Simulation summary

tetragonal Pb4ZrTi3O12 [I4mm] was studied in DFT-r2SCAN, where its S11 + S12 at 0 K equals 7.40 1/TPa, its S13 at 0 K equals -9.59 1/TPa and its S33 at 0 K equals 42.8 1/TPa.